DFT results

BiSb3Se6 in P21/m, No. 11 by r2SCAN+rVV10 → atomic volume 28 Å³ per atom
BaGa2O4 in Pmmn, (011) surface by DFT-r2SCAN → surface formation energy 0.8 J/m^2
Ga4GeSb2Te in I-42m, No. 121 by DFT-r2SCAN → surface energy of the most stable (001) termination 0.55 J/m^2
Sc4SiTe3 in P2/c, No. 13 by r2SCAN+rVV10 → elongation of the equilibrium morphology 1.05, equilibrium morphology flatness 1.044, Wulff area fraction of the main facet family 51 %, Wulff-averaged surface energy 0.72 J/m^2, formation energy E_f of 5 nm NPs -1.101 eV atom⁻¹, sphericity of the equilibrium crystal shape 0.85
cubic boron nitride by G₀W₀@r2SCAN, before the exciton → theoretical Eg (G0W0, no excitonic correction) 6.62 eV
CdHfN2 in P3m1, No. 156 by DFT-HSE06 → theoretical minimum direct energy gap 2.16 eV, theoretical band gap with SOC 2.10 eV
Hf16Zr16Ni in P4/mmm, No. 123, ISPIN = 1 by DFT-r2SCAN → theoretical density 9.73 g cm⁻³, cohesion energy 5.93 eV atom⁻¹, density of states at the Fermi energy 1.214 per eV per atom
fergusonite yttrium niobate by DFT-r2SCAN → net magnetic moment μ 0.0 μB per atom
Sc4CP2 in Pbam, No. 55 by DFT-r2SCAN (remark: the magnetic order is undecided) → largest atom-resolved magnetic moment 0.16 Bohr magnetons, magnetization 0.11 T, modulus of the electron spin polarization P(EF) 3 %
LiCa2FeN2 in P42/mnm, No. 136 by DFT-r2SCAN → elongation of the equilibrium morphology 1, equilibrium morphology flatness 1.1, Wulff-averaged surface energy 1.043 J/m^2, formation energy E_f of 5 nm NPs -0.627 eV atom⁻¹
Sc2GeS in R-3m by DFT-r2SCAN (remark: another defect is cheaper) → lowest antisite pair formation energy 6.81 eV
NdB in R-3m by r2SCAN+D4 (remark: 4f moments left out) → net magnetic moment μ 0.0 μB per atom